First-principles data

| Crystal | Symmetry | System | Method | Remark | Result | experiment |
|---|---|---|---|---|---|---|
| CrGe(10-10) slab | P6/mmm | 10.0 Å thick | HSE06 | doubtful: it includes the strain energy of another functional's geometry | surface energy γ 1.86 J m-2 | - |
| LiNbO3-type MgTiO3 | R3c | - | DD-r2SCANH | - | median photon energy of the optical transitions 9.218 eV | - |
| Bi2GeSe4 | R3m | - | LDA | doubtful: the gap is so narrow that the bands may be inverted | CBM effective mass 0.14 m0 | - |
| CaMnSe3Sr | Cmcm | neutral manganese vacancy defect, supercell size: 36 atoms | HSE06 | not the ground state | computed largest energy gap near the Fermi level 2.255 eV; net μ_spin per cell 23 μB; maximum local spin moment 4.373 μB | - |
| Ag2SeSrTe | P3m1 | neutral strontium vacancy defect, 30-site supercell, all Δμ = 0 relative to the elemental phases | PET-OMat-S (machine-learned potential) | - | formation energy E_f 4.29 eV | - |
| alpha-CTa2 | P-3m1 | (11-20) surface, 6.2 Å film | PBEsol | - | computed bandgap energy 0.00 eV | bulk CTa2 (P-3m1): band gap 0 eV (a metal, no gap) |
| WO3 | P4/nmm | Fe substituting for W, 25% Fe | r2SCAN | doubtful: two programs disagree under PBEsol | reflectance (589 nm) 23.76 %; 589 nm refractive index 2.638; k (589 nm) 0.779; 193 nm refractive index 0.856; k (193 nm) 1.506 | - |
| RbSe8Ti5 | C2/m | neutral selenium vacancy defect (site 3 of 4), supercell size: 28 atoms | LDA | - | average DOS within approximately ±0.4 eV of the Fermi level 0.777 states/eV per atom | - |